DFT results

gaseous Ru(Me-amd)2, name: bis(N,N'-dimethylacetamidinato)ruthenium / PBE0-D3(BJ)//ωB97X-D3(BJ) (remark: the singlet is spin-contaminated, so the true gap is probably about twice this) / S–T gap E$_{singlet}$ − E$_{triplet}$ (without ZPVE): 0.30 eV
Si-substituted wurtzite AlN (cation-site fraction 6.25%) with compensating cation vacancies (cation-site fraction 2.08%), zero pressure, one Al$_{44}$Si$_{3}$N$_{48}$ SQS / DFT-HSE06 / longitudinal acoustic velocity along c (open circuit): 11.05 km/s
ferroelectric LiNbO$_{3}$, Cl substitutional on O (Cl$_{\mathrm{O}}$) / DD-RSH-CAM / nearest-neighbour Cl–Li distance, charge state +1: 2.22 Å / Δr(Cl) from the lattice site, q = +1: 0.34 Å / nearest-neighbour Cl–Li distance, charge state 0: 2.22 Å / Δr(Cl) from the lattice site, q = 0: 0.34 Å
inward diffusion of O at the Si-terminated MnP-type RhSi(011) surface, axes b < a < c, 1.3 O atoms/nm², from its most stable site on the surface to that up to 2.15 Å deep / rev-vdW-DF2 (remark: not checked against measurements) / overall energy barrier without zero-point correction: 2.52 eV / ZPE correction to E$_{a}$: -0.01 eV / rate prefactor ν at 300 °C: 3.4e+12 s⁻¹
zinc-blende InP in F-43m, Ru on In's site, charge +1, no free-carrier scattering, 1e20 defects/cm³ / r2SCAN + T-matrix and Boltzmann transport (remark: this method missed its lab check on dopants that give free carriers) / LTC at 300 K with the defect modelled solely by its mass difference ΔM: 60.7 W/(m·K)
Si–N bond cleavage in Si(OSiH$_{3}$)$_{3}$-NHSiH$_{3}$ (silicon oxynitride cluster model) via acid hydrolysis with H$_{3}$O⁺ in water, with 3 extra explicit water molecules and 1 M etchant, via an associative route / ωB97M-V/SMD//B3LYP-D4 (remark: this method missed its lab check; ωB97M-V's Si-N barriers are far below those from measured etch rates) / in vacuo electronic energy contribution to the free energy of activation at 25 °C: -75.2 kJ mol⁻¹ / ΔΔG‡_solv (continuum model, 25 °C): 49.7 kJ mol⁻¹ / zero-point correction to the Gibbs free energy barrier at 25 °C: 17.6 kJ mol⁻¹ / thermal enthalpy contribution to ΔG‡ at 25 °C: -3.4 kJ mol⁻¹ / entropic component of the activation free energy (−TΔS, 25 °C): 64.5 kJ mol⁻¹
low-cristobalite SiO$_{2}$ (101) facet terminated by single silanols at 4.9/nm², Hf atom (in C6H17HfN2; bonded to H and 2 N, and to 2 O of the surface) of the adsorbed product of the step O-Hf(NEtMe)3* + H2 → O-HfH(NEtMe)2* + HNEtMe (earlier: Hf(NEtMe)4 binds at O-H and loses NEtMe as HNEtMe), adsorbed at a surface density of 0.61 × 10¹⁴ per cm² / HSE06 ΔSCF on r2SCAN+rVV10 geometries (remark: not checked against measurements; the product may have lower forms; less sure for a transition metal in a compound) / ΔBE(Hf 4f7/2) vs. Hf bonded to 4 N in Hf(NEtMe)4(g): 0.80 eV
gas-phase conversion of Ga(C$_{2}$H$_{5}$)$_{3}$ to Ga(C$_{2}$H$_{5}$)$_{2}$(HCOO) via protonolysis by HCOOH with release of C$_{2}$H$_{6}$ / ωB97X-D3(BJ) / Ga-O bond length in the first product (bond formed by the reaction): 2.06 Å / BO_Mayer(Ga–O) of the new bond in product 1: 0.98 / Hirshfeld charge q(Ga) in the first product: 0.52 e / new H–C bond length in the second product: 1.10 Å / Mayer bond order of the new H-C bond in the second product: 0.98
an isolated pair of neutral Tc and Te atoms, lowest electronic state found / scalar-relativistic r2SCAN / HOMO level at 1.4 Å separation: -4.30 eV / HOMO level at 1.5 Å separation: -4.38 eV / HOMO level at 1.6 Å separation: -4.40 eV / HOMO level at 1.8 Å separation: -4.58 eV / HOMO level at 2 Å separation: -4.72 eV / HOMO level at 2.2 Å separation: -4.89 eV
Ge-I, P substitutional (P$_{\mathrm{Ge}}$), N$_{defect}$ = 1e20 cm^-3, charge state +1, free-carrier scattering omitted / r2SCAN + T-matrix and Boltzmann transport (remark: this method missed its lab check on dopants that give free carriers) / lattice thermal conductivity at 300 K with a boundary scattering length of 20 nm: 7.89 W/(m·K) / lattice thermal conductivity at 300 K with a boundary scattering length of 100 nm: 17.0 W/(m·K) / lattice thermal conductivity at 300 K with a boundary scattering length of 1000 nm: 31.6 W/(m·K)
gas-phase InClI$_{2}$ fragmenting into InClI and atomic iodine / r2SCAN-D4//ωB97X-D3(BJ) (remark: not checked against measurements) / bond strength (BDE, 0 K): 2.52 eV
SiH3(NMe2) adsorbed on fluorinated anatase TiO2(101), with 5.2 terminal F and 5.2 bridging F per nm², coverage 0.86 per nm², intact / r2SCAN+rVV10 (remark: the gap nearly closes, so it's sensitive to the cell and method) / surface distortion energy: 0.13 eV / deformation energy of the adsorbate: 0.07 eV / interaction energy of the strained adsorbate and surface in the distortion/interaction analysis: -0.83 eV / change in nonlocal dispersion energy on adsorption: -0.29 eV
baddeleyite (ZrO$_{2}$), C interstitial (C$_{\mathrm{i}}$), charge +3, spin 1/2, about C1 symmetry, nucleus: O with 4 Zr at 2.12 to 2.27 Å, 3.02 Å from the atom with the most spin / DD-PBE0 on HSE06 geometries (remark: this charge is never the stable one) / ¹⁷O hyperfine coupling (A$_{xx}$ + A$_{yy}$ + A$_{zz}$)/3: -5.45 MHz / ¹⁷O dipolar hyperfine coupling T (A∥ = a$_{iso}$ + 2T): -3.02 MHz / ¹⁷O NQCC: -0.77 MHz / N↑ − N↓ in the atom's Voronoi cell: 0.020 electrons
alpha-Ti in P6$_{3}$/mmc, vacancy-mediated Ru diffusion on the Ti sublattice, path: the lowest for long-range travel / DFT-PBEsol (remark: a rival form or path lies close; this method missed its lab check) / migration volume ΔV$_{m}$ = ∂E$_{m}$/∂P: 0.2 Å³ / slope of migration energy vs. tensile biaxial strain in the (001) plane: 4 meV/% / smallest signed change in migration barrier per unit tensile strain over all orientations, uniaxial stress along [100]: -35 meV/% / largest (most positive) strain coefficient of the migration energy among orientations, under uniaxial tension along [100]: 50 meV/%
Sr-site-substituted SrTiO$_{3}$ in the perovskite structure (4 Ba per 8 f.u.), one quasi-random cell, (001) film at 0% biaxial strain, space group Cc, pseudocubic axes a ≤ b / r2SCAN+rVV10 (remark: not checked against measurements; for one orientation of the dopants; the cell is polar, so this may be a frozen ferroelectric's response; omits the quantum motion that keeps real SrTiO3 non-polar; includes local shifts around the defects) / ionic polarisation using formal charges: 18.1 μC cm⁻²
wurtzite GaN in P63mc, interstitial Pd, in the lowest form on its migration path / DFT-HSE06 (remark: a rival form or path lies close; not checked against measurements) / relaxation volume of the defect with charge +2, electron chemical potential at the VBM: 18.4 Å³ / relaxation volume in charge state +2 with the Fermi level at the conduction band minimum: 30.6 Å³
the reaction H2O* → OH* + H* on Al/Ni-terminated NiAl(110) precovered with 10.7 O per nm², 0.94 nm² cell / optB88-vdW//rev-vdW-DF2 (remark: the same calculation in rev-vdW-DF2 missed its lab check on clean surfaces' barriers; the surface itself rearranges; the barrier may be too high, as the path starts above the reactants' lowest state) / transition-state energy relative to the adsorbed reactant: 1.14 eV
perovskite CaTiO3 with 1 N for O and 1 F for O in 8 formula units, lowest arrangement found, stress-free, space group P1, pseudocubic axes a ≤ b ≤ c, single domain at 0 K and fixed strain / DFT (LDA) (remark: the same calculation in r2SCAN+rVV10 missed its lab check; functionals disagree on how polar it is; r2SCAN+rVV10 overestimates undoped CaTiO3's permittivity) / lowest eigenvalue of ε(0): 92.7 / intermediate principal component of the diagonalized static dielectric tensor: 114 / largest eigenvalue of the static dielectric tensor: 398
Sr-site-substituted SrTiO$_{3}$ in the perovskite structure (3 Ba per 4 f.u.), lowest arrangement found, (111) film at -2% biaxial strain, space group Pm, pseudocubic axes a ≤ b ≤ c, single domain at 0 K and fixed strain / r2SCAN+rVV10 with PBEsol's Born charges and ε∞ (remark: this method missed its lab check; functionals disagree on how polar it is; for one orientation of the dopants; seems to include a switch that may be irreversible; the cell is polar, so this may be a frozen ferroelectric's response; omits the quantum motion that keeps real SrTiO3 non-polar) / relative permittivity normal to the film between −1 and +1 MV/cm: 367 / out-of-plane induced polarization at 1 MV/cm (stiffer sense): 5.14 μC cm⁻² / out-of-plane energy storage density at 1 MV/cm (stiffer polarity): 2.45 J/cm³
cubic Cu in Fm$\bar{3}$m, Ar interstitial (Ar$_{\mathrm{i}}$), Ar kicks one Cu atom off its site and occupies it, Ar pressure of 1 bar, assuming no compound formation / DFT-r2SCAN (remark: not checked against measurements; the small cell strains the interstitial, raising its energy) / log₁₀ c$_{eq}$ (dissolved Ar atoms per host atom, T = 100 °C): -129.5 / log₁₀ c$_{eq}$ (dissolved Ar atoms per host atom, T = 400 °C): -74.2 / log₁₀ c$_{eq}$ (dissolved Ar atoms per host atom, T = 800 °C): -48.5
wet-etch step in which water, with the help of H$_{3}$PO$_{4}$(aq), cleaves the B-O bond of B(OH)$_{2}$-OSi(OH)$_{3}$ (model cluster for borosilicate glass), associative alternative to the lowest reaction path identified, at 1 M etchant with 3 more explicit waters / PBE0-D3(BJ)/SMD//B3LYP-D4 (remark: this method missed its lab check) / effective activation Gibbs energy at 25 °C (maximum rise above the lowest preceding minimum, reactants included): 47.8 kJ mol⁻¹
vacuum-separated HfO$_{2}$ (101) slab containing 8 cation planes and constructed from the non-centrosymmetric orthorhombic structure (space group Pca2_1), c as the polar axis, 1×2 slab, 1 O²⁻ removed from the negative side and placed on the positive side in each 73 Å² cell / r2SCAN+rVV10 (remark: not checked against measurements) / surface stress along the 5.01 Å cell edge (tensile positive): -1.63 N/m / transverse surface stress (90° to the 5.01 Å cell axis, tensile > 0): 4.21 N/m / absolute in-plane shear surface stress parallel to the 5.01 Å cell edge: 0.59 N/m
N occupying the oxygen site in amorphous 1:1:2 In-Ga-Zn oxide, O site with bonds to Ga (1.84, 1.88 Å) and Zn (1.97 Å) before defect formation, ε$_{F}$ at the CBM, μ = ½E(N$_{2}$) and ½E(O$_{2}$) / HISS (remark: a learned potential made the glass; not checked against measurements, and a related check on crystals missed; one site in one model; includes a lasting rearrangement of the glass) / charged-state formation energy (q = +1): 5.29 eV
(11$\bar{2}$0)-cut slab of B4 (wurtzite, P63mc) ZnO with 10 cationic layers and vacuum on both sides, H$_{2}$O uptake: 3 per 29 Å² per face / r2SCAN+rVV10 (remark: not checked against measurements) / ⟨q$_{Bader}$⟩ of cations in cation layer 1 (surface layer = 1, average of both faces): 1.30 e / ⟨q$_{Bader}$⟩ of cations in cation layer 2 (surface layer = 1, average of both faces): 1.27 e / ⟨q$_{Bader}$⟩ of cations in cation layer 3 (surface layer = 1, average of both faces): 1.27 e / ⟨q$_{Bader}$⟩ of cations in cation layer 4 (surface layer = 1, average of both faces): 1.27 e / ⟨q$_{Bader}$⟩ of cations in cation layer 5 (surface layer = 1, average of both faces): 1.27 e
clean Si(001)-2×1, band of the bend of GeH bonded to three Si (2 modes per cell) at the reacting site after the step GeH4(g) → GeH3* + H* (at neighbouring atoms of two dimers in one row (bare Ge and bare Ge)), 2.4 nm² cell / DFT-PBEsol (remark: not checked against measurements; the product may have lower forms) / infrared intensity per cell for polarization perpendicular to the surface: 0.0 km/mol
atomic Cl adsorbed on GaAs(100)-(2×2), ending in As dimers with one H each, adsorbate surface density 0.78 × 10¹⁸ m⁻² / ωB97M-V//r2SCAN+rVV10 (remark: not checked against measurements; a bond of the surface opens) / adsorption energy E$_{ads}$ (negative = exothermic): -2.11 eV / adsorption energy relative to ½ Cl$_{2}$: -0.86 eV
tetragonal ordered Ge$_{0.25}$Si$_{0.75}$ in P$\bar{4}$m2, Ru substitutional on Si (Ru$_{\mathrm{Si}}$), ordered alloy, 1c site coordinated by 4 Si (mean distance 2.36 Å), elemental reservoirs / DFT-HSE06 (remark: a hybrid suits this metal reservoir poorly; not checked against measurements) / ΔH$_{f}$ (E$_{F}$ = E$_{VBM}$ + E$_{g}$/2): 0.81 eV / lowest-formation-energy charge state at midgap: 0.00 e / formation energy (charge 0, Fermi level at VBM): 0.81 eV
oxygen vacancy in amorphous In–Ga–Zn–O (In:Ga:Zn = 5:1:6), Δμ = 0 relative to ½O$_{2}$, E$_{F}$ = CBM, sample 7 with 162 atoms / DD-PBE0 (remark: a learned potential made the glass; not checked against measurements) / min. E$_{f}$ over sites (charge state 0): 2.35 eV
initially bare Al(100), after adsorbing 6.3 O per nm², 1.27 nm² cell / r2SCAN+rVV10 (remark: a rebuilt layer, which a real surface needn't reach; this method missed its lab check on level shifts) / surface work function: 3.96 eV / Δφ vs. the unmodified surface: -0.46 eV
monoclinic Pt$_{6}$Si$_{5}$ in P2$_{1}$/m / optB88-vdW//rev-vdW-DF2 / ΔH$_{f}$: -0.60 eV atom⁻¹
aqueous oxidation of the Si-H bond of Si(SiH3)(PH2)(OH)-H (a cluster model of silicon with phosphorus) by peracetic acid, stepwise oxidation mechanism, 3 additional explicit waters, etchant concentration 1 mol/L / ωB97M-V/SMD//B3LYP-D4 (remark: this method missed its lab check) / in vacuo electronic energy contribution to the free energy of activation at 25 °C: 54.5 kJ mol⁻¹ / ΔΔG‡_solv (continuum model, 25 °C): 5.6 kJ mol⁻¹ / zero-point correction to the Gibbs free energy barrier at 25 °C: 1.7 kJ mol⁻¹ / thermal enthalpy contribution to ΔG‡ at 25 °C: -1.7 kJ mol⁻¹ / entropic component of the activation free energy (−TΔS, 25 °C): 57.3 kJ mol⁻¹
reaction Ru(tmm)(CO)3* → Ru(CH2C(CH)CH2)(CO)3* + H* on Ru/Si-terminated CsCl-type RuSi(110), tmm: trimethylenemethane / RPBE//rev-vdW-DF2 (remark: this method puts whole depositions too far uphill) / reaction energy relative to isolated adsorbed species, without coadsorbate interactions: -0.07 eV